Crystal & Space group & System & Theory & Remark & Result \\
\hline
wurtzite AlN & - & pair made of a substitutional calcium impurity at the aluminum site and a substitutional yttrium impurity at the aluminum site (Ca_Al–Y_Al), charge +1, spin 1, about Cs symmetry, nucleus: N with 4 Al at 1.86 to 1.90 Å, 2.79 Å from the atom with the most spin, mean of 2 alike & PBEsol on HSE06 geometries & the sign means little, as η is near 1 & quadrupolar coupling constant CQ for nitrogen-14 0.12 MHz \\
h-BN & P63/mmc & C on N's site next to C on N's site, at the measured lattice, charge +1, spin 1/2, about C2v symmetry, nucleus: N with 3 B at 1.42 to 1.46 Å, 2.56 Å from the atom with the most spin & r²SCAN on HSE06 geometries & - & quadrupolar coupling constant CQ for nitrogen-14 1.15 MHz; Voronoi spin population of the atom 0.121 electrons \\
wurtzite GaN & P6_3mc, hexagonal & pair made of a substitutional lithium impurity at the gallium site and a substitutional oxygen impurity at the nitrogen site (Li_Ga–O_N), charge 0, spin 1/2, about Cs symmetry, nucleus: N with 4 Ga at 1.95 to 1.96 Å, 2.99 Å from the atom with the most spin, mean of 2 alike & r²SCAN on HSE06 geometries & - & quadrupolar coupling constant CQ for nitrogen-14 0.26 MHz; Voronoi spin population of the atom 0.050 electrons \\
anatase TiO2 & I4_1/amd, tetragonal & pair made of a substitutional nitrogen impurity at the oxygen site and a substitutional nitrogen impurity at the oxygen site (N_O–N_O), charge -1, spin 1/2, about C1 symmetry, nucleus: N with 3 Ti at 1.87 to 1.92 Å, part of the defect, 2.7 Å from the atom with the most spin & r²SCAN on HSE06 geometries & this charge is never the stable one & quadrupolar coupling constant CQ for nitrogen-14 1.93 MHz; Voronoi spin population of the atom 0.124 electrons \\
Si2N2O & Cmc2_1, orthorhombic & substitutional vanadium impurity at the silicon site, charge -1, spin 1, about C1 symmetry, nucleus: N with 2 Si at 1.67 Å and 1 V at 1.95 Å, 1.95 Å from the atom with the most spin & DD-PBE0 on HSE06 geometries & the sign means little, as η is near 1 & quadrupolar coupling constant CQ for nitrogen-14 -1.29 MHz \\